- Lu3CuO6 (P-1), (012) surface: r2SCAN+U surface energy 1.2 J/m²
- tetragonal BeLi2I4 (110) (I-42m, tetragonal): r2SCAN+rVV10 surface energy 0.2 J/m²
- rhombohedral Cu15Ca2Li2 (10-11) (R-3m, rhombohedral): r2SCAN surface energy 1.3 J/m²
- hexagonal GaV3C2 (10-10) (P6_3/mmc, hexagonal): r2SCAN surface energy 2.0 J/m²